When a neutral Se-on-Br antisite defect in a sheet of PtSe₂Br₂ (20-atom supercell, referenced to the pure elements) is calculated with DFT-HSE06, the defect formation energy is 1.38 eV.
We ran r2SCAN+SOC on a neutral vacancy on the Ge sublattice (site 4 of 7) in Ge₁₁Si in R3 (Si-rich environment, 48 atoms per supercell) (remark: doubtful: it includes the strain energy of another functional's geometry) and found that its defect formation energy is 2.84 eV.
We ran BEEF-vdW on a neutral vanadium-on-Mo antisite defect (next to 4 Ge, 8 Mo and 2 V) in Mo₅VGe₂ in P4̄m2 (32-atom supercell, referenced to the pure elements) (remark: doubtful: it includes the strain energy of another functional's geometry) and found that its defect formation energy is -0.56 eV.
We ran DFT-r2SCAN on a neutral vacancy on the Ge sublattice in La₂MgGe₂ in P4/mbm (30-atom supercell, referenced to the pure elements) and found that its defect formation energy is 2.49 eV.